Computed values

PBEsol predicts that HgPd(001) surface (P213, No. 198) (film thickness 7.8 Å) has a density of states within about 0.2 eV of the Fermi level of 0.386 states/eV per atom.
HISS predicts that CuSc3O(110) surface (Cmcm, No. 63) (film thickness 12.5 Å) has a computed band gap of 0.00 eV.
r2SCAN gives ZrCuCsSe3 (Cmcm, No. 63) a computed widest gap near the Fermi level of 0.526 eV and a computed gap between filled and empty levels of 0.526 eV.
HSE06 predicts that the P_O defect in ferroelectric TaLiO3 (R3c, No. 161) (sublattice concentration 1/24) has a substitution energy of 7.73 eV.
PBEsol predicts that Al2Au8Y (C2/m, No. 12) has a formation energy of -0.44 eV/atom.
PBEsol+DMFT gives Fe3Mn(0001) surface (P63/mmc, No. 194) (film thickness 7.8 Å) a largest lasting moment of a d shell in the paramagnet of 3.832 μB and a largest instantaneous moment of a d shell of 3.925 μB.
HSE06 gives the v_Mg⁰ defect (site 1 of 3) in ordered Mg0.375Cd0.25Zn0.375O (Cm, No. 8) (simulation box of 32 atoms) a computed widest gap near the Fermi level of 1.190 eV, a computed gap between filled and empty levels of 0.187 eV, a net spin moment of the cell of 2 μB and a largest spin moment on one atom of 0.490 μB.
HSE06 gives Hg2Cd3ZnO6 (Cm, No. 8) a volume of 14.4 Å³/atom.
AM05 predicts that the Se_As defect (site 2 of 2) in Ba2GeAs2 (P21/c, No. 14) (sublattice concentration 1/16) has a net spin moment of the cell of 0.924 μB and a largest spin moment on one atom of 0.140 μB.
PET-OMAD-S (machine-learned potential) predicts that the Ir_Hf defect in HfCo2Si2 (I4/mmm, No. 139) (sublattice concentration 1/5) has a substitution energy of 3.25 eV.
r2SCAN+SOC predicts that BiTi4N2S(11-20) surface (P-6m2, No. 187) (film thickness 6.4 Å) has a work function of 3.77 eV.
PBEsol gives a (10-10) slab of Bi2La3Se (film thickness ~12 Å, plane indexed on the ordered lattice) a lattice constant a of 4.521 Å, a lattice constant b of 11.01 Å, a mean distance to the nearest neighbour of 3.058 Å and a height between the outermost atoms of 10.61 Å.
LDA (VWN) predicts that ZnAgY4 (P4/mmm, No. 123) has a density of states within about 0.2 eV of the Fermi level of 1.437 states/eV per atom.
PET-OMat-S (machine-learned potential) predicts that ordered Sn0.5Ge0.5N (Ima2, No. 46) has a volume of 14.4 Å³/atom.
HLE17 predicts that Sr2SnI6 (C2/m) has a hole mass (harmonic mean over directions) of 1.729 m_e.
LDA predicts that the Pb_In defect in ordered In0.25Ga0.25Al0.5P (Amm2, No. 38) (sublattice concentration 1/4) (remark: doubtful: it includes the strain energy of another functional's geometry) has a substitution energy of 1.73 eV.
r2SCAN predicts that WTa2N3(11-20) surface (P-6m2, No. 187) (film thickness 5.8 Å) has a work function of 4.62 eV.
r2SCAN-L predicts that HgSn2S3(110) surface (I4/mmm, No. 139) (film thickness 11.5 Å) has an ionization energy of 4.38 eV.
r2SCAN+rVV10 gives the Se_Ni defect in Ni2SiO4 spinel (sublattice concentration 1/8) a net spin moment of the cell of 14 μB and a largest spin moment on one atom of 1.694 μB.
r2SCAN+rVV10 gives the (101) surface of Fe4CoAl (P4/mmm) (10.7 Å film) a work function of 4.13 eV.
BEEF-vdW predicts that a (110) slab of Ca3Sr4 (around 10 Å thick, {110} surface in the parent cubic setting, substitutional Ba on the outermost Ca sites) has a density of states within about 0.2 eV of the Fermi level of 1.427 states/eV per atom.
r2SCAN predicts that In substituting for Al in Nb2WAlC2 (P63mc) (1 in 8) has a substitution energy of 0.59 eV.
r2SCAN gives Hg substituting for In in Ba2InSbO6 (Fm-3m) (1 in 4) a substitution energy of 5.63 eV.
r2SCAN gives ZnNiPtHf (I-4m2, No. 119) a lattice constant a of 3.984 Å and a lattice constant c of 7.475 Å.